Compound	Case	Method	Remark	Result
clean Mo(110) surface	reaction MoF6 → MoF4* + F* + F* at a full inhibitor layer of butylphosphonic acid (bound by BuPO3H2 → PC4H10O3* + ½ H2; 5.9 per nm²), 1.54 nm² cell, gas at 10 Pa	transition-state theory on rev-vdW-DF2//r2SCAN+rVV10	not checked against measurements; a higher saddle may lie on the way; an inhibitor lifts off the surface, over an unknown barrier; each molecule is taken to wait as the bound ion; from a constrained structure, not a true saddle; includes a rearrangement of the surface; the adsorbed precursor is ionized, so this holds only at about one per cell; the inhibitors move aside, over an unknown barrier; the product can fall back, so it assumes a further step that takes 1 s; the top may be a constrained point on the way into the layer; with estimated vibrations	log10 of the site-normalized net reaction rate in s⁻¹ at 250 °C, with competing channels neglected -33.5; log10 of the site-normalized net reaction rate in s⁻¹ at 400 °C, with competing channels neglected -28.6; log10 of the site-normalized net reaction rate in s⁻¹ at 550 °C, with competing channels neglected -25.6
Si$_{0.5}$Ge$_{0.5}$(100) with Si–Ge dimers each carrying OH on the Si and H on the Ge, the OH alternating sides along the row	reaction Ge-H* + MoOCl4 → Ge-(MoOCl4·H)*, 1.22 nm² cell, gas at 10 Pa	transition-state theory on rev-vdW-DF2//r2SCAN+rVV10	this method missed its lab check on sticking probabilities; an electron probably moves on adsorption; one random arrangement of the alloy; the product can fall back, so it assumes a further step that takes 1 s; with estimated vibrations	log10 of the site-normalized net reaction rate in s⁻¹ at 150 °C, with competing channels neglected -12.0; log10 of the site-normalized net reaction rate in s⁻¹ at 250 °C, with competing channels neglected -10.0; log10 of the site-normalized net reaction rate in s⁻¹ at 350 °C, with competing channels neglected -9.3; log10 of the site-normalized net reaction rate in s⁻¹ at 450 °C, with competing channels neglected -9.9
clean W(110) surface	reaction HfCp(NMe2)3 → C11H22HfN3* + H* (by C-H scission; HfCp(NMe2)3 = (cyclopentadienyl)tris(dimethylamido)hafnium) at a full inhibitor layer of butanethiol (bound by BuSH → C4H9S* + ½ H2; 6.1 per nm²), less one molecule per cell,, 1.48 nm² cell, gas at 10 Pa	transition-state theory on r2SCAN+rVV10	not checked against measurements; from a constrained structure, not a true saddle; the final products' energy is unknown; the reference layer relaxed to a lower form; with estimated vibrations	log10 of the site-normalized net reaction rate in s⁻¹ at 150 °C, with competing channels neglected -58.2; log10 of the site-normalized net reaction rate in s⁻¹ at 250 °C, with competing channels neglected -48.4; log10 of the site-normalized net reaction rate in s⁻¹ at 350 °C, with competing channels neglected -41.8
Cu2O(100) with 5.6 bridging OH per nm² (a model of copper's native oxide), carrying the product of O-H* + Mo(NMe2)4 → O-Mo(NMe2)3* + HNMe2	reaction Mo(NMe2)3* + H2 → MoH(NMe2)2* + HNMe2, 1.43 nm² cell, gas at 10 Pa	transition-state theory on optB88-vdW//r2SCAN+rVV10	not checked against measurements; a structure isn't fully relaxed; its electronic state is in doubt	log10 of the site-normalized net reaction rate in s⁻¹ at 150 °C, with competing channels neglected -10.9; log10 of the site-normalized net reaction rate in s⁻¹ at 250 °C, with competing channels neglected -8.5; log10 of the site-normalized net reaction rate in s⁻¹ at 350 °C, with competing channels neglected -6.8; log10 of the site-normalized net reaction rate in s⁻¹ at 450 °C, with competing channels neglected -5.6